BaCdOSe (P63mc), +0.75% biaxial strain in the (0001) plane by DD-PBE0 → theoretical energy gap 2.89 eV
niobium diphosphide (NbP$_{2}$) (C2/m) by SCAN+rVV10 → theoretical energy gap 0.00 eV
ZrHf$_{2}$Se$_{4}$Te$_{2}$ (P3m1), at 2 GPa by LAK → theoretical energy gap 0.00 eV
AlB4N4P (R3m) by BEEF-vdW (remark: doubtful: the gap is so narrow that the bands may be crossed or inverted) → theoretical energy gap 0.10 eV
cubic iron(II,III) oxide by HSE → theoretical energy gap 0.00 eV
AlNiGe (F$\bar{4}$3m), +2.4% uniaxial strain along [110], other dimensions held by WC → theoretical energy gap 0.00 eV
lithium nitride (Li$_{3}$N) (Pm$\bar{3}$m), +2% uniaxial strain along [001], other dimensions held by HSE → theoretical energy gap 1.63 eV; vs experimental value: unstrained Li3N (P6/mmm): band gap = 2.2 eV (300 K)
NbAu$_{3}$Te$_{4}$ (P$\bar{4}$3m), -1% biaxial strain in the (110) plane by r²SCAN0 → theoretical energy gap 2.32 eV